ωB97M-V//ωB97X-D3(BJ) run on gaseous TaF2Cl2, name: dichlorodifluorotantalum (remark: not checked against measurements) finished: IE_v = 8.34 eV, adiabatic ionization energy (AIE) = 7.45 eV, vertical first electron affinity = 1.01 eV, electron affinity E(optimized neutral) − E(optimized anion) = 2.02 eV, first VDE of the corresponding monoanion = 2.85 eV
ωB97M-V//ωB97X-D3(BJ) run on gaseous Ta(OMe)3, name: trimethoxotantalum (remark: not checked against measurements) finished: IE_v = 5.90 eV, adiabatic ionization energy (AIE) = 5.80 eV
PBE0-D3(BJ)//ωB97X-D3(BJ) run on gaseous Mo(OH)3, name: trihydroxomolybdenum (remark: not checked against measurements) finished: IE_v = 8.37 eV, vertical first electron affinity = 0.43 eV, electron affinity E(optimized neutral) − E(optimized anion) = 0.65 eV, first VDE of the corresponding monoanion = 0.79 eV
B2GP-PLYP-D3(BJ)//ωB97X-D3(BJ) run on gaseous IrCp(CO)(CNMe), name: carbonyl(cyclopentadienyl)(methyl isocyanide)iridium (remark: not checked against measurements) finished: IE_v = 6.82 eV, adiabatic ionization energy (AIE) = 6.67 eV
r2SCAN-D4//ωB97X-D3(BJ) run on gaseous LuOF, name: fluorooxolutetium (remark: not checked against measurements) finished: IE_v = 8.93 eV, adiabatic ionization energy (AIE) = 8.48 eV, vertical first electron affinity = 1.48 eV, electron affinity E(optimized neutral) − E(optimized anion) = 1.53 eV, first VDE of the corresponding monoanion = 1.61 eV
B2GP-PLYP-D3(BJ)//ωB97X-D3(BJ) run on gaseous ZnCl(StBu), name: (tert-butanethiolato)chlorozinc (remark: not checked against measurements) finished: IE_v = 8.94 eV, adiabatic ionization energy (AIE) = 8.78 eV, electron affinity E(optimized neutral) − E(optimized anion) = 0.80 eV, first VDE of the corresponding monoanion = 1.90 eV
CCSD(T)//ωB97X-D3(BJ) run on gaseous SiCl2(SH), name: dichloro(sulfanyl)silicon (remark: not checked against measurements) finished: IE_v = 8.56 eV, adiabatic ionization energy (AIE) = 7.36 eV, vertical first electron affinity = 1.73 eV, electron affinity E(optimized neutral) − E(optimized anion) = 2.70 eV, first VDE of the corresponding monoanion = 3.60 eV
PBE0-D3(BJ)//ωB97X-D3(BJ) run on gaseous HfCpBr3, name: tribromo(cyclopentadienyl)hafnium (remark: not checked against measurements) finished: IE_v = 9.23 eV, adiabatic ionization energy (AIE) = 9.02 eV, vertical first electron affinity = 0.60 eV, electron affinity E(optimized neutral) − E(optimized anion) = 0.95 eV, first VDE of the corresponding monoanion = 1.30 eV
B2GP-PLYP-D3(BJ)//ωB97X-D3(BJ) run on gaseous InMe2(OH2), name: aquadimethylindium (remark: not checked against measurements) finished: IE_v = 6.38 eV, adiabatic ionization energy (AIE) = 5.10 eV, vertical first electron affinity = 0.54 eV, adiabatic electron affinity (AEA) with the anion as a loose complex of fragments = 1.36 eV, VDE of the anionic complex of weakly interacting fragments = 1.87 eV
CCSD(T)//ωB97X-D3(BJ) run on gaseous Ir(allyl), name: (allyl)iridium (remark: not checked against measurements) finished: IE_v = 7.17 eV, adiabatic ionization energy (AIE) = 7.12 eV, vertical first electron affinity = 0.73 eV, electron affinity E(optimized neutral) − E(optimized anion) = 0.80 eV, first VDE of the corresponding monoanion = 0.78 eV
PBE0-D3(BJ)//ωB97X-D3(BJ) run on gaseous Rh(CO)(NO), name: carbonyl(nitrosyl)rhodium (remark: not checked against measurements) finished: IE_v = 8.59 eV, vertical first electron affinity = 0.82 eV, first VDE of the corresponding monoanion = 1.68 eV
ωB97M-V//ωB97X-D3(BJ) run on gaseous TiCl3(NMe2), name: trichloro(dimethylamido)titanium (remark: not checked against measurements) finished: IE_v = 9.40 eV, adiabatic ionization energy (AIE) = 8.74 eV, vertical first electron affinity = 1.74 eV, electron affinity E(optimized neutral) − E(optimized anion) = 2.34 eV, first VDE of the corresponding monoanion = 2.76 eV
r2SCAN-D4//ωB97X-D3(BJ) run on gaseous ReOCl2, name: dichlorooxorhenium (remark: not checked against measurements) finished: IE_v = 8.89 eV, vertical first electron affinity = 1.60 eV, electron affinity E(optimized neutral) − E(optimized anion) = 1.73 eV, first VDE of the corresponding monoanion = 1.84 eV
ωB97M-V//ωB97X-D3(BJ) run on gaseous CoCl(NH2), name: amidochlorocobalt (remark: not checked against measurements) finished: IE_v = 9.42 eV, vertical first electron affinity = 1.66 eV, electron affinity E(optimized neutral) − E(optimized anion) = 1.74 eV, first VDE of the corresponding monoanion = 1.91 eV
ωB97M-V//ωB97X-D3(BJ) run on gaseous In(CH2tBu)Cl2, name: dichloro(neopentyl)indium (remark: not checked against measurements) finished: IE_v = 10.06 eV, vertical first electron affinity = 0.08 eV, electron affinity E(optimized neutral) − E(optimized anion) = 1.59 eV, first VDE of the corresponding monoanion = 2.59 eV
r2SCAN-D4//ωB97X-D3(BJ) run on gaseous RuH2F, name: fluorodihydridoruthenium (remark: not checked against measurements; a species has a lower, rearranged form) finished: IE_v = 9.14 eV, IE_ad (rearranged cation structure) = 8.45 eV, vertical first electron affinity = 1.24 eV, electron affinity E(optimized neutral) − E(optimized anion) = 2.02 eV
B2GP-PLYP-D3(BJ)//ωB97X-D3(BJ) run on gaseous SnCl2(OH), name: dichloro(hydroxo)tin (remark: not checked against measurements) finished: IE_v = 9.42 eV, adiabatic ionization energy (AIE) = 8.48 eV, vertical first electron affinity = 3.00 eV, electron affinity E(optimized neutral) − E(optimized anion) = 3.85 eV, first VDE of the corresponding monoanion = 4.46 eV
r2SCAN-D4//ωB97X-D3(BJ) run on gaseous InMe2, name: dimethylindium (remark: not checked against measurements) finished: IE_v = 6.87 eV, adiabatic ionization energy (AIE) = 5.90 eV, vertical first electron affinity = 0.71 eV, electron affinity E(optimized neutral) − E(optimized anion) = 1.17 eV, first VDE of the corresponding monoanion = 1.35 eV
r2SCAN-D4//ωB97X-D3(BJ) run on gaseous MoO2(acac)2, name: bis(acetylacetonato)dioxomolybdenum (remark: not checked against measurements) finished: IE_v = 8.33 eV, adiabatic ionization energy (AIE) = 8.04 eV, vertical first electron affinity = 0.88 eV, electron affinity E(optimized neutral) − E(optimized anion) = 1.15 eV, first VDE of the corresponding monoanion = 1.60 eV
r2SCAN-D4//ωB97X-D3(BJ) run on gaseous Hdmamp, name: 1-dimethylamino-2-methyl-2-propanol (remark: this method's mean absolute error is over its lab check's limit) finished: IE_v = 8.11 eV
B2GP-PLYP-D3(BJ)//ωB97X-D3(BJ) run on gaseous MeCpH, name: 1-methylcyclopentadiene finished: IE_v = 8.14 eV, adiabatic ionization energy (AIE) = 7.91 eV
B2GP-PLYP-D3(BJ)//ωB97X-D3(BJ) run on gaseous SiMe3(StBu), name: (tert-butanethiolato)trimethylsilane (remark: not checked against measurements) finished: IE_v = 8.38 eV, adiabatic ionization energy (AIE) = 8.07 eV, adiabatic electron affinity (AEA) with the anion as a loose complex of fragments = 0.04 eV, VDE of the anionic complex of weakly interacting fragments = 3.04 eV
ωB97M-V//ωB97X-D3(BJ) run on gaseous InH2F, name: fluorodihydridoindium (remark: not checked against measurements) finished: IE_v = 11.43 eV, IE_ad (rearranged cation structure) = 8.24 eV, vertical first electron affinity = 0.23 eV, electron affinity E(optimized neutral) − E(optimized anion) = 0.85 eV, first VDE of the corresponding monoanion = 1.73 eV
PBE0-D3(BJ)//ωB97X-D3(BJ) run on gaseous WCl5(OiPr), name: pentachloro(isopropoxo)tungsten (remark: not checked against measurements) finished: IE_v = 10.19 eV, vertical first electron affinity = 3.35 eV, electron affinity E(optimized neutral) − E(optimized anion) = 3.59 eV, first VDE of the corresponding monoanion = 3.77 eV